When monoclinic ordered Mg8.5Zn2.5GaSe12 [Pm, #6] is calculated with r2SCAN meta-GGA, the bulk modulus is 48 GPa.
We ran the study of adsorption in HSE06 (starting from r2SCAN+rVV10's structures) on the (1 0 2) facet of tetragonal MgBeTe2 [I-42d, #122] (slab: large) and found that its adsorption energy of CO by HSE06 is -0.64 eV.